DFT results

magnesium orthogermanate (space group #227) / GW (G0W0@r2SCAN) / calculated largest gap near E_F 6.066 eV / calculated energy of the lowest unoccupied state relative to the highest occupied state 6.066 eV; vs observed: Mg2GeO4 (spinel, Fd-3m): optical gap = 5.1 eV (film, spectroscopic ellipsometry)
TiNb2Mo3 (space group Cmm2), (010) surface, 11.3 Å film / DFT-r2SCAN / density of electronic states g(E) within roughly 0.2 eV on either side of the Fermi level 1.067 states/eV per atom
W2GaSi3 (space group P4mm), neutral W vacancy (next to 4 Ga and 6 Si), 24-atom cell, from the pure elements / revTPSS (remark: doubtful: it includes the strain energy of another functional's geometry) / defect formation enthalpy ΔH_f 3.3 eV
Ru5Sn7 (space group I4mm) / DFT-PBEsol (remark: doubtful: the average over energy may be far from the value at the Fermi level itself, and can even change the other way) / density of electronic states g(E) within roughly 0.4 eV on either side of the Fermi level 0.700 states/eV per atom
Lu1 Pd1 Sn1 (space group #157), neutral missing tin atom (VSn), 27-atom supercell, elemental reference states / DFT-r2SCAN / defect formation enthalpy ΔH_f 2.2 eV
Al1 Cu1 Pt2 (space group #123) / r2SCAN+D3(BJ) / density of electronic states g(E) within roughly 0.4 eV on either side of the Fermi level 0.202 states/eV per atom
Ba1 In1 O5 Ta1 (space group #15), neutral missing barium atom (VBa), 32-atom supercell, elemental reference states / DFT-r2SCAN / defect formation enthalpy ΔH_f 10.1 eV
Ag2 Al2 Sr1 (space group #67), tin atom occupying an aluminum lattice site (SnAl) (4-fold site), sublattice concentration 1/12 / DFT-r2SCAN / density of electronic states g(E) within roughly 0.4 eV on either side of the Fermi level 0.445 states/eV per atom
Cs2 Se1 Te2 Tl2 (space group #2) / DFT-r2SCAN / lattice parameter a 4.858 Å / lattice constant b 8.501 Å / lattice constant c 8.679 Å / density 5.408 g/cc / mean nearest-neighbour (NN) spacing 3.092 Å / average distance d_avg from Se to the 2 nearest atoms 2.747 Å
hexagonal Ni3Sn, gold atom occupying a tin lattice site (AuSn), sublattice concentration 1/6 / DFT-PBEsol / density of electronic states g(E) within roughly 0.4 eV on either side of the Fermi level 1.187 states/eV per atom
Ag5Te2Se (space group C2/c), (110) surface, 8.7 Å film / DFT-HSE06 / calculated band gap E_g 0.2 eV
Ba5Mg (space group C2/m), (100) surface, 20.5 Å film / r2SCAN+D3(BJ) / density of electronic states g(E) within roughly 0.2 eV on either side of the Fermi level 1.513 states/eV per atom